Computed values

* (100)-oriented tetragonal YRu2GeSi surface (#107), 4.2 Å slab: PET-OMat-S (machine-learned potential) specific surface energy 1.9 J/m2
* K3YV2O8 (P-3m1): evGW0@r2SCAN calculated maximum bandgap in the neighbourhood of the Fermi energy 6.550 eV, calculated ε(lowest unoccupied) − ε(highest occupied) 6.550 eV